Simulation summary

[HSE] Sr4TiN4 (P-1): computed minimum direct energy gap = 2.13 eV, computed SOC-corrected band gap = 1.94 eV